DFT results

Q: What does DFT-PBEsol give for a neutral vacancy on the arsenic sublattice (next to 4 Al) in Al₃GaPAs₃ (#25) (32-atom cell, from the pure elements)?
A: The formation energy is 3.9 eV.

Task: estimate the PET-OMat-S+D3(BJ) (machine-learned potential) result for a neutral S vacancy (site 1 of 6) in HfTiSnS6 (P3m1) (36-atom cell, from the pure elements).
Answer: formation energy 2.2 eV

Q: What does vdW-DF3-opt1 give for a neutral potassium interstitial in potassium silver cobalt hydride (K₂AgCoH₆) (#164) (30-atom cell, from the pure elements) (remark: doubtful: it includes the strain energy of another functional's geometry)?
A: The formation energy is 0.9 eV.

Q: What does r²SCAN+SOC give for a neutral In vacancy (4-fold site) in In2AlN2As (P3m1) (24-atom cell, from the pure elements) (remark: doubtful: it includes the strain energy of another functional's geometry)?
A: The formation energy is 5.4 eV.

Task: estimate the DFT-HSE06 result for a neutral calcium-on-iron antisite defect in FeCaO₂Cl (#12) (30-atom cell, from the pure elements) (remark: not the ground state; doubtful: it includes the strain energy of another functional's geometry).
Answer: formation energy -0.5 eV

Q: What does AM05 give for a neutral scandium-on-zinc antisite defect in Sc₂HfZn₆ intermetallic (#191) (27-atom cell, from the pure elements) (remark: doubtful: it includes the strain energy of another functional's geometry)?
A: The formation energy is 1.2 eV.

Task: estimate the TM result for a neutral Ga vacancy (site 3 of 3) in Ga3Al3P4As2 (Cm) (36-atom cell, from the pure elements) (remark: doubtful: it includes the strain energy of another functional's geometry).
Answer: formation energy 3.9 eV

Task: estimate the SevenNet-l3i5 (machine-learned potential) result for a neutral tin-on-gallium antisite defect (4-fold site) in Ba₅Ga₅Sn intermetallic (#187) (33-atom cell, from the pure elements).
Answer: formation energy 0.0 eV

Task: estimate the DFT-PBEsol result for a neutral nitrogen-on-carbon antisite defect (next to 2 Hf and 4 Ta) in Ta₂Hf₂C₃N (#47) (32-atom cell, from the pure elements).
Answer: formation energy -0.9 eV

Q: What does DFT (LDA) give for a neutral vacancy on the nickel sublattice (site 5 of 6) in Ni₆Pt₂Ge₃Si₅ (#6) (32-atom cell, from the pure elements) (remark: doubtful: it includes the strain energy of another functional's geometry)?
A: The formation energy is 1.8 eV.

Task: estimate the PET-OMat-S (machine-learned potential) result for a neutral vacancy on the lanthanum sublattice in LaRhPd₂Al₄ intermetallic (#166) (32-atom cell, from the pure elements).
Answer: formation energy 3.3 eV

Task: estimate the DFT-PBEsol result for a neutral vacancy on the sulfur sublattice (site 3 of 4) in Zn₇MgS₄Se₄ (#156) (48-atom cell, from the pure elements).
Answer: formation energy 3.8 eV

Q: What does PET-OMAD-S (machine-learned potential) give for a neutral Pt vacancy (12-fold site) in Pt2PdAl (Fmmm) (32-atom cell, from the pure elements) (remark: doubtful)?
A: The formation energy is 1.7 eV.

Task: estimate the r²SCAN+rVV10 result for a neutral vacancy on the gallium sublattice (site 3 of 4) in Al₃Ga₄P₄As₃ (#44) (28-atom cell, from the pure elements) (remark: doubtful: it includes the strain energy of another functional's geometry).
Answer: formation energy 4.3 eV

Q: What does MACE-MPA-0 (machine-learned potential) give for a neutral silicon interstitial in UBaSi₂O₈ (#63) (24-atom cell, from the pure elements)?
A: The formation energy is 3.8 eV.

Task: estimate the OFR2 result for a neutral tin-on-silver antisite defect in LaAg₄Sn intermetallic (#216) (24-atom cell, from the pure elements) (remark: doubtful: it includes the strain energy of another functional's geometry).
Answer: formation energy 0.2 eV

Task: estimate the DFT-HSE06 result for a neutral vacancy on the copper sublattice in potassium copper bismuth chloride (KCu₂BiCl₆) (#2) (30-atom cell, from the pure elements) (remark: doubtful: it includes the strain energy of another functional's geometry).
Answer: formation energy 1.3 eV

Task: estimate the DFT-r2SCAN result for a neutral vacancy on the selenium sublattice (next to 3 Ge and 3 Sn) in Sn₃Ge₅Se₂Te₆ (#8) (48-atom cell, from the pure elements).
Answer: formation energy 2.3 eV

Task: estimate the DFT-r2SCAN result for a neutral gallium interstitial in gallium aluminum arsenide (Ga₃AlAs₄) (#4) (64-atom cell, from the pure elements) (remark: doubtful).
Answer: formation energy 2.5 eV

Q: What does PET-MAD-S 1.6 (machine-learned potential) give for neutral hydrogen at an interstitial site in Sc₂HfRu₃ intermetallic (#123) (24-atom cell, from the pure elements)?
A: The formation energy is -0.5 eV.

Task: estimate the SevenNet-l3i5 (machine-learned potential) result for a neutral vacancy on the chlorine sublattice in PdRb₂Br₄Cl₂ (#139) (36-atom cell, from the pure elements).
Answer: formation energy 0.7 eV

Task: estimate the optB88-vdW result for a neutral vacancy on the yttrium sublattice (6-fold site) in YNi₂Al₃ intermetallic (#191) (36-atom cell, from the pure elements) (remark: doubtful: it includes the strain energy of another functional's geometry).
Answer: formation energy 3.4 eV

Task: estimate the SevenNet-0 (machine-learned potential) result for a neutral platinum-on-copper antisite defect (site 4 of 4) in Pt₂AuCu₉ intermetallic (#123) (48-atom cell, from the pure elements).
Answer: formation energy -0.2 eV

Task: estimate the DFT-HSE06 result for a neutral vacancy on the hafnium sublattice (site 3 of 3) in ZrHf₃Sb₂As₂ (#156) (32-atom cell, from the pure elements) (remark: doubtful: it includes the strain energy of another functional's geometry).
Answer: formation energy 2.4 eV

Q: What does SevenNet-0 (machine-learned potential) give for a neutral Cu interstitial in KB2SbO6 (R-3) (40-atom cell, from the pure elements)?
A: The formation energy is 2.1 eV.

Task: estimate the DFT-r2SCAN result for neutral lithium at an interstitial site in magnesium ruthenium iron oxide (Mg₂RuFeO₆) (#146) (40-atom cell, from the pure elements) (remark: doubtful: the cells may be in different spin or electronic states, so their differences needn't come from the stated change).
Answer: formation energy -3.4 eV

Task: estimate the DFT-HSE06 result for a neutral tungsten-on-selenium antisite defect (site 1 of 2) in W₄NbS₈Se₂ (#8) (30-atom cell, from the pure elements) (remark: doubtful: it includes the strain energy of another functional's geometry).
Answer: formation energy 5.4 eV

Task: estimate the N12 result for a neutral Ir vacancy in IrRh7 (Fm-3m) (32-atom cell, Rh-rich) (remark: doubtful: it includes the strain energy of another functional's geometry).
Answer: formation energy 2.0 eV

Task: estimate the DFT-HSE06 result for a neutral vacancy on the sulfur sublattice in a sheet of Sn₂HfS₂Se₄ (27-atom cell, from the pure elements).
Answer: formation energy 1.2 eV

Task: estimate the DFT-r2SCAN result for a neutral vacancy on the magnesium sublattice in magnesium manganese selenide (Mg₂MnSe₃) (#8) (30-atom cell, from the pure elements) (remark: not the ground state).
Answer: formation energy 4.7 eV

Q: What does DFT-r2SCAN give for a neutral vacancy on the aluminum sublattice (site 5 of 7) in Al₇P₃As₄ (#160) (42-atom cell, from the pure elements)?
A: The formation energy is 4.6 eV.

Task: estimate the SOGGA result for neutral carbon at an interstitial site in Ta₃W₁₃ intermetallic (#38) (32-atom cell, Ta-rich) (remark: doubtful: it includes the strain energy of another functional's geometry).
Answer: formation energy 1.1 eV